DFT results

Q: What does DFT-HSE06 give for Zn on Ga's site in wurtzite GaN [P63mc] (charge 0, spin 1/2, about Cs symmetry, nucleus: Ga with 4 N at 1.93 to 1.96 Å, 4.62 Å from the atom with the most spin, mean of 2 alike) (remark: the isotropic part lacks core polarization)?
A: The isotropic hyperfine parameter a(⁶⁹Ga) is -19.4 MHz and the ⁶⁹Ga anisotropic hyperfine parameter b (A∥ = a + 2b) is 1.20 MHz.